Simulation summary

r²SCAN+rVV10 shifted to the HSE06 gap gives C13H18N4O2S (P-1) a n(0) of 1.73, an ε∞ of 3.01, a real refractive index (589 nm) of 1.78, an optical birefringence (λ → ∞) of 0.138, a Δn at 589 nm of 0.152 and an Abbe value of 23.
r2SCAN gives monoclinic Ba8PtAg2Au (P2/m) an avg. Bader vol. (Ba) of 45.8 Å^3, an avg. Bader vol. (Pt) of 51.4 Å^3, an avg. Bader vol. (Ag) of 57.4 Å^3 and an avg. Bader vol. (Au) of 56.9 Å^3.